Calculated properties

formula  symmetry  method  result
tetragonal Eu1 K1 Na1 Nb1 O5  #129  DFT (PBEsol)  a 5.649 Å; c lattice constant 8.220 Å
trigonal As1 S2 Y3  #164  TASK  density of states within about 0.2 eV of the Fermi energy 0.332 states/eV per atom